Calculated properties

Q: What does r2SCAN with broken-symmetry determinants give for OV⁰ in strained 3C-SiC with ε = (+0.2%, +0.2%, −1%)?
A: The energy of the S = 0 state relative to the S = 1 state is 0.19 eV.